First-principles data

According to r²SCAN, a Cl–In defect pair (Cl(Se)–In(Zn)) in ZnSe (charge 0, Cs symmetry, atom: the defect's Cl, with 2 Zn and 1 In as neighbours) (remark: the structure may be metastable in r2SCAN) has an on-site force constant along the stiffest axis (all other atoms fixed) of 7.27 eV/Å², an on-site force constant along the intermediate principal axis (all other atoms fixed) of 4.32 eV/Å² and an on-site IFC (softest axis, other atoms fixed) of 0.99 eV/Å².
At the r²SCAN level, a C–vacancy defect pair (C(B)–V(N)) in c-BN (charge +1, C3v symmetry, atom: the defect's C, with 3 N as neighbours) shows an on-site force constant along the stiffest axis (all other atoms fixed) of 36.9 eV/Å², an on-site force constant along the intermediate principal axis (all other atoms fixed) of 36.4 eV/Å² and an on-site IFC (softest axis, other atoms fixed) of 18.4 eV/Å².
At the r²SCAN level, a vacancy of As next to interstitial H in CuAu-I ordered InGaAs2 (space group P-4m2) (In and Ga in alternate (001) planes (the real alloy is mostly random), charge +2, C2v symmetry, atom: the defect's H, with 2 In as neighbours) (remark: the structure may be metastable in r2SCAN) shows an on-site force constant along the stiffest axis (all other atoms fixed) of 3.31 eV/Å², an on-site force constant along the intermediate principal axis (all other atoms fixed) of 1.71 eV/Å², an on-site IFC (softest axis, other atoms fixed) of 1.14 eV/Å² and a harmonic zero-point energy difference (H minus D) of 39 meV.
According to r²SCAN, a N–P defect pair (N(Se)–P(Se)) in 2H-WSe2 (space group P63/mmc) (2H polytype, at the measured lattice, charge 0, C1 symmetry, atom: the defect's P, with 3 W as neighbours) has an on-site force constant along the stiffest axis (all other atoms fixed) of 13.7 eV/Å², an on-site force constant along the intermediate principal axis (all other atoms fixed) of 12.6 eV/Å² and an on-site IFC (softest axis, other atoms fixed) of 12.3 eV/Å².